amorphous In-Ga-Zn-O (In:Ga:Zn = 2:1:1), Ga atom (bonded to 5 O; 3.97 Å from the defect) at an O vacancy with one H 3.4 Å away (charge -1; as H on metal; the missing O was bonded to 3 In and 1 Zn; the metals nearest to the vacant site are Ga at 1.6 Å, In at 1.7 Å, In at 2.4 Å, Zn at 3.0 Å and In at 3.6 Å) by r2SCAN meta-GGA (remark: such values missed their lab check; a learned potential made the glass; metals trap two of the electrons, and in HSE06 such forms are almost never as stable as charge +1; the sign means little, as η is near 1) => ⁷¹Ga quadrupolar coupling constant C_Q -9.4 MHz, η_Q 0.97
amorphous In-Ga-Zn oxide (In:Ga:Zn = 1:4:1), Ga atom (bonded to 4 O; 3.90 Å from the defect) at an O vacancy (charge 0; the missing O was bonded to 3 Ga; nearest metals Ga at 1.4 Å, Ga at 1.7 Å, Ga at 2.0 Å, Ga at 3.3 Å and Ga at 3.7 Å) by HSE06 on r²SCAN geometries (remark: such values missed their lab check; a learned potential made the glass; includes a lasting rearrangement of the glass) => ⁷¹Ga quadrupolar coupling constant C_Q -19.9 MHz
non-crystalline In-Ga oxide of metal composition In:Ga = 1:1, Ga atom (bonded to 4 O at 1.83 to 1.88 Å) (the highest in coupling of 3 such), defect-free, quenched sample 8 by LAK on r²SCAN geometries (remark: such values missed their lab check; a learned potential made the glass) => ⁷¹Ga quadrupolar coupling constant C_Q 30.9 MHz
amorphous In-Ga oxide (In:Ga = 2:1), Ga atom (bonded to 4 O; 3.84 Å from the defect) at an O vacancy holding one H (charge -1; as H on metal; the missing O was bonded to 1 In and 2 Ga; nearest metals Ga at 1.7 Å, Ga at 1.9 Å, In at 1.9 Å, In at 3.2 Å and In at 3.3 Å) by LAK on r²SCAN geometries (remark: such values missed their lab check; a learned potential made the glass; it may ionize in a larger cell; metals trap two of the electrons, and in HSE06 such forms are almost never as stable as charge +1) => ⁷¹Ga quadrupolar coupling constant C_Q 30.8 MHz
amorphous In-Ga oxide (In:Ga = 1:2), Ga atom (bonded to 4 O; 2.94 Å from the defect) at interstitial H (charge -1; as H on metal; nearest metals Ga at 1.7 Å, In at 1.9 Å, In at 2.4 Å, Ga at 2.9 Å and Ga at 3.4 Å) by LAK on r²SCAN geometries (remark: such values missed their lab check; a learned potential made the glass; usually not the lowest form at this charge; the sign means little, as η is near 1) => ⁷¹Ga quadrupolar coupling constant C_Q 9.9 MHz
amorphous In-Ga-Zn-O (In:Ga:Zn = 2:1:2), Ga atom (bonded to 4 O at 1.83 to 1.88 Å), defect-free, quenched sample 7 by LAK on r²SCAN geometries (remark: such values missed their lab check; a learned potential made the glass) => ⁷¹Ga quadrupolar coupling constant C_Q 16.4 MHz
amorphous Ga2O3, Ga atom (bonded to 4 O; to 5 O without the defect; 2.03 Å from the defect) at an O vacancy (charge +2; the missing O was bonded to 3 Ga; nearest metals Ga at 1.9 Å, Ga at 1.9 Å, Ga at 2.0 Å, Ga at 3.1 Å and Ga at 3.2 Å) by r2SCAN meta-GGA (remark: such values missed their lab check; a learned potential made the glass) => ⁷¹Ga quadrupolar coupling constant C_Q 16.8 MHz, η_Q 0.55
non-crystalline Ga-Zn oxide of metal composition Ga:Zn = 2:1, Ga atom (bonded to 4 O at 1.82 to 1.91 Å), defect-free, quenched sample 5 by r²SCAN with semicore states (remark: such values missed their lab check; a learned potential made the glass) => ⁷¹Ga quadrupolar coupling constant C_Q 23.8 MHz
amorphous In-Ga oxide (In:Ga = 1:5), Ga atom (bonded to 4 O at 1.81 to 1.86 Å), defect-free, quenched sample 6 by r²SCAN with semicore states (remark: such values missed their lab check; a learned potential made the glass) => ⁷¹Ga quadrupolar coupling constant C_Q -18.6 MHz
amorphous In-Ga-Zn-O (In:Ga:Zn = 2:3:1), Ga atom (bonded to 4 O; 3.26 Å from the defect) at an O vacancy (charge +2; the missing O was bonded to 1 In and 2 Ga; nearest metals In at 1.9 Å, Ga at 2.5 Å, Ga at 2.6 Å, Ga at 3.0 Å and Ga at 3.3 Å) by HSE06 on r²SCAN geometries (remark: such values missed their lab check; a learned potential made the glass) => ⁷¹Ga quadrupolar coupling constant C_Q 14.3 MHz
amorphous In-Ga-Zn-O (In:Ga:Zn = 1:2:1), Ga atom (bonded to 4 O; 2.45 Å from the defect) at interstitial H (charge +1; as a hydroxyl; nearest metals Ga at 2.4 Å, Ga at 2.5 Å, In at 2.6 Å, Ga at 2.7 Å and In at 3.0 Å) by LAK on r²SCAN geometries (remark: such values missed their lab check; a learned potential made the glass) => ⁷¹Ga quadrupolar coupling constant C_Q 30.7 MHz
non-crystalline Ga-Zn oxide of metal composition Ga:Zn = 1:2, Ga atom (bonded to 4 O at 1.83 to 1.92 Å), defect-free, quenched sample 7 by LAK on r²SCAN geometries (remark: such values missed their lab check; a learned potential made the glass) => ⁷¹Ga quadrupolar coupling constant C_Q 16.0 MHz
amorphous In-Ga-Zn oxide (In:Ga:Zn = 1:3:2), Ga atom (bonded to 4 O; 2.68 Å from the defect) at interstitial H (charge +1; as a hydroxyl; nearest metals Ga at 2.4 Å, In at 2.6 Å, Ga at 2.7 Å, Zn at 2.9 Å and Ga at 3.2 Å) by HSE06 on r²SCAN geometries (remark: such values missed their lab check; a learned potential made the glass) => ⁷¹Ga quadrupolar coupling constant C_Q 13.8 MHz
amorphous In-Ga-Zn-O (In:Ga:Zn = 4:2:3), Ga atom (bonded to 4 O; 3.54 Å from the defect) at an O vacancy holding one H (charge -1; as H on metal; the missing O was bonded to 2 In and 2 Zn; nearest metals In at 1.7 Å, In at 2.1 Å, Zn at 2.3 Å, Zn at 2.3 Å and In at 3.2 Å) by LAK on r²SCAN geometries (remark: such values missed their lab check; a learned potential made the glass; metals trap two of the electrons, and in HSE06 such forms are almost never as stable as charge +1) => ⁷¹Ga quadrupolar coupling constant C_Q 16.1 MHz
amorphous In-Ga-Zn oxide (In:Ga:Zn = 3:2:1), Ga atom (bonded to 5 O; 2.55 Å from the defect) at an O vacancy holding one H (charge +1; as H on metal; the missing O was bonded to 1 In, 1 Ga and 2 Zn; nearest metals In at 2.0 Å, Zn at 2.1 Å, Zn at 2.3 Å, Ga at 2.5 Å and In at 3.6 Å) by HSE06 on r²SCAN geometries (remark: such values missed their lab check; a learned potential made the glass; includes a lasting rearrangement of the glass) => ⁷¹Ga quadrupolar coupling constant C_Q -15.2 MHz
amorphous Ga-Zn oxide (Ga:Zn = 1:1), Ga atom (bonded to 4 O; 2.71 Å from the defect) at interstitial H (charge +1; as a hydroxyl; nearest metals Ga at 2.4 Å, Zn at 2.4 Å, Ga at 2.7 Å, Ga at 2.7 Å and Zn at 2.9 Å) by LAK on r²SCAN geometries (remark: such values missed their lab check; a learned potential made the glass; includes a lasting rearrangement of the glass) => ⁷¹Ga quadrupolar coupling constant C_Q 13.5 MHz
amorphous In-Ga-Zn-O (In:Ga:Zn = 3:1:1), Ga atom (bonded to 4 O at 1.81 to 1.90 Å) (the lower in coupling of 2 such), defect-free, quenched sample 6 by LAK on r²SCAN geometries (remark: such values missed their lab check; a learned potential made the glass) => ⁷¹Ga quadrupolar coupling constant C_Q -21.8 MHz
non-crystalline InGaZnO4 formed by cooling at 3 kelvin per picosecond, Ga atom (bonded to 4 O; 3.57 Å from the defect) at an O vacancy with one H 3.6 Å away (charge -1; as H on metal; the missing O was bonded to 2 In and 1 Zn; the metals nearest to the vacant site are Zn at 1.4 Å, Ga at 1.5 Å, In at 2.4 Å, Zn at 2.9 Å and Zn at 3.5 Å) by HSE06 on r²SCAN geometries (remark: such values missed their lab check; a learned potential made the glass; metals trap two of the electrons, and in HSE06 such forms are almost never as stable as charge +1) => ⁷¹Ga quadrupolar coupling constant C_Q -29.9 MHz
non-crystalline Ga-Zn oxide of metal composition Ga:Zn = 5:1, Ga atom (bonded to 5 O; 3.71 Å from the defect) at an O vacancy (charge +2; the missing O was bonded to 3 Ga; nearest metals Ga at 1.5 Å, Ga at 2.0 Å, Ga at 2.8 Å, Ga at 3.0 Å and Ga at 3.4 Å) by HSE06 on r²SCAN geometries (remark: such values missed their lab check; a learned potential made the glass) => ⁷¹Ga quadrupolar coupling constant C_Q 20.0 MHz
amorphous In-Ga-Zn oxide (In:Ga:Zn = 2:1:3), Ga atom (bonded to 4 O; 2.53 Å from the defect) at an O vacancy holding two H (charge 0; as two H on metals; the missing O was bonded to 1 Ga and 3 Zn; nearest metals Zn at 1.9 Å, Zn at 2.0 Å, Zn at 2.5 Å, Ga at 3.2 Å and Zn at 3.3 Å) by r2SCAN meta-GGA (remark: such values missed their lab check; a learned potential made the glass; the sign means little, as η is near 1) => ⁷¹Ga quadrupolar coupling constant C_Q 22.6 MHz, η_Q 0.98
amorphous Ga-Zn oxide (Ga:Zn = 1:5), Ga atom (bonded to 4 O; 3.20 Å from the defect) at an O vacancy holding two H (charge +2; as one H on metal and a hydroxyl; the missing O was bonded to 1 Ga and 3 Zn; nearest metals Ga at 1.8 Å, Zn at 1.9 Å, Zn at 2.5 Å, Ga at 3.2 Å and Zn at 3.2 Å) by HSE06 on r²SCAN geometries (remark: such values missed their lab check; a learned potential made the glass) => ⁷¹Ga quadrupolar coupling constant C_Q 26.9 MHz
amorphous In-Ga-Zn-O (In:Ga:Zn = 1:3:6), Ga atom (neighbours O at 1.80, 1.80 and 1.80 Å; H at 1.68 Å; nearest metal Ga at 3.03 Å; 1.68 Å from the defect) at an O vacancy holding one H (charge +1; as H on metal; the missing O was bonded to 2 Ga and 1 Zn; nearest metals Ga at 1.8 Å, Ga at 1.8 Å, Zn at 2.6 Å, Zn at 3.2 Å and Ga at 3.4 Å) by r2SCAN meta-GGA (remark: such values missed their lab check; a learned potential made the glass) => ⁷¹Ga quadrupolar coupling constant C_Q 18.3 MHz, η_Q 0.25
amorphous In-Ga-Zn oxide (In:Ga:Zn = 1:1:4), Ga atom (bonded to 4 O; 2.65 Å from the defect) at interstitial H (charge -1; as H on metal; nearest metals Zn at 1.6 Å, Ga at 2.2 Å, Ga at 2.6 Å, Ga at 3.0 Å and Zn at 3.1 Å) by HSE06 on r²SCAN geometries (remark: such values missed their lab check; a learned potential made the glass; usually not the lowest form at this charge; includes a lasting rearrangement of the glass) => ⁷¹Ga quadrupolar coupling constant C_Q -28.3 MHz